Simulation summary

PBEsol run on SiO₂(101) (α-cristobalite, 4.9 single silanols/nm²), band of the symmetric Mo-Cl stretch of Cl bonded to Mo (one mode per cell) at the reacting site before the step O-MoCl4* + NH3 → O-MoCl3(NH2)* + HCl (earlier: MoCl5 binds at O-H and loses Cl as HCl), 1.6 nm² cell finished: mean bond distance of the stretching bonds = 2.241 Å
rev-vdW-DF2 run on AlN(101̄0) fully covered with Al–NH₂ and N–H groups (one adsorbate per top-layer Al or N), band of the symmetric N-H stretch of NH2 bonded to Al and Hf (one mode per cell) at the reacting site after the step N-H* + HfCl4 → N-HfCl3* + HCl, 0.9 nm² cell (remark: the product may have lower forms) finished: mean bond distance of the stretching bonds = 1.030 Å
r2SCAN+rVV10 run on β-Si3N4(0001) with 6.0 NH2 and 6.0 NH per nm², band of the antisymmetric Si-N stretch of NH bonded to two Si (one mode per cell) at the reacting site before the step N-H* + Hf(NMe2)4 → N-Hf(NMe2)3* + HNMe2, 1.5 nm² cell finished: mean bond distance of the stretching bonds = 1.709 Å, Cartesian harmonic force constant k coupling the two atoms along their bond = 20.4 eV/Å²
r2SCAN+rVV10 run on hydroxylated m-HfO₂(1̄11) (2.3 terminal OH and 2.3 μ-OH per nm²), band of the Hf-O stretch of OH bonded to Hf (mixed with the torsion of OH bonded to Hf; one mode per cell) at the reacting site before the step OH* + CF3COOH → O2CCF3* + H2O, 1.3 nm² cell finished: mean bond distance of the stretching bonds = 2.037 Å, Cartesian harmonic force constant k coupling the two atoms along their bond = 12.6 eV/Å², weight of the assigned motion in the band = 68 %
rev-vdW-DF2 run on otherwise H-terminated Si(001)-2×1, band of the symmetric Ge-H stretch of GeH3 bonded to Si (2 modes per cell) at the reacting site after the step Ge2H6(g) → GeH3* + GeH3* (at the two atoms of one dimer (bare Si and bare Si)), 2.4 nm² cell (remark: the product may have lower forms) finished: mean bond distance of the stretching bonds = 1.542 Å
r2SCAN+rVV10 run on amorphous Al2O3 with 7.2 OH per nm², band of the Si-O stretch of O bonded to Al and Si (mixed with the Al-O stretch of O bonded to Al and Si; one mode per cell) at the reacting site after the step O-H* + SiMe3(NMe2) → O-SiMe3* + HNMe2, 1.1 nm² cell (remark: one small patch, and a learned potential made the glass; the product may have lower forms) finished: mean bond distance of the stretching bonds = 1.620 Å, Cartesian harmonic force constant k coupling the two atoms along their bond = 27.9 eV/Å², weight of the assigned motion in the band = 53 %
r2SCAN+rVV10 run on fluorinated bixbyite In2O3(111), with 10.1 F per nm², band of the In-F stretch of F bonded to In (one mode per cell), 1.8 nm² cell (remark: one of several forms of this termination) finished: mean bond distance of the stretching bonds = 1.968 Å
PBEsol run on bare Ru(0001), band of the symmetric Ru-F stretch of F bonded to three Ru (one mode per cell) at the reacting site before the step F* + H* → HF (earlier: HF dissociates at a bond to H), 1.0 nm² cell finished: mean bond distance of the stretching bonds = 2.238 Å